| Formula | System | Theory | Remark | (+/0) level relative to the valence band maximum [eV] | (+/0) level's depth below the conduction band minimum [eV] |
|---|---|---|---|---|---|
| wurtzite gallium nitride | (Li_Ga + V_N) complex, net spin 0 μB at charge +1 and 1 μB at charge 0 | DD-r2SCAN | one charge is never the lowest (negative U) | 1.59 | 2.10 |
| anatase (titanium dioxide) | Ta_Ti | DD-RSH-CAM + a hydrogenic model with r2SCAN's band mass | spin-orbit coupling matters here, and is left out; less sure for a partly filled d or f shell; this method missed its lab check | 4.66 | 0.00 |